Simulation summary

GAM gives a (110) film of FeSi2 (about 8 Å thick, with Co for the outermost Fe) a vacuum work function of 4.73 eV.
r2SCAN+D3(BJ)-ATM predicts that SrPdAgAs₂ (space group P4/nmm) has an average volume per atom of 20.8 Å³/atom.
DFT (PBEsol) predicts that V_As⁰ (next to 4 Ga) in ordered In₀.₂₅Ga₀.₇₅P₀.₅As₀.₅ (space group P3m1) (32-atom cell, from the pure elements) has an energy of formation of 3.00 eV.
MS-B86bl predicts that HgSiS (space group Pmn21) (remark: doubtful: it relaxed to a cell whose proportions differ from the given one's by over 8%) has an average volume per atom of 24.4 Å³/atom.
optB88-vdW predicts that a (010) slab of Cu₂HgSnS₄ (space group Pmn2₁) (13.4 Å film) has a vacuum work function of 5.28 eV.
HSE06 hybrid DFT gives a neutral Ni vacancy (site 2 of 2) in Ni3AgAl4 (space group P4/mmm) (32-atom cell, from the pure elements) (remark: doubtful: it includes the strain energy of another functional's geometry) an energy of formation of 1.27 eV.
DFT (PBEsol) gives SrIrIn₂Ga₂ (space group Pmma) a θD^el of 272.7 K.
r2SCAN meta-GGA gives F_N in NbMoN₂ (space group P6₃/mmc) (6.25% F) (remark: doubtful: the cells may differ in a second way, such as a distortion that only some of them made, so their differences needn't come from the stated change) an average bond length at the dopant site (6 nearest neighbors) of 2.340 Å.
r2SCAN+SOC gives Ru substituting for Ag in Ti2Ag (space group I4/mmm) (1 in 9) (remark: doubtful: it includes the strain energy of another functional's geometry) an energy of substitution of -0.69 eV.
optB88-vdW predicts that a (110)-cut slab of Zr₂TiCu (about 11 Å thick, with Ag for the outermost Cu) has an electronic DOS in a window of about ±0.2 eV centered on the Fermi energy of 1.120 states/eV per atom.
DFT-LDA predicts that V_S⁰ (site 6 of 6) in Zn₇S₆Se (space group R3m) (42-atom cell) has a computed widest gap in the density of states around EF of 1.481 eV and a computed E_LUMO − E_HOMO of 1.481 eV.
r2SCAN meta-GGA predicts that the (11-20) surface of Rb2HfF6 (space group P-3m1) (6.1 Å film) has a surface energy γ of 0.32 J/m2.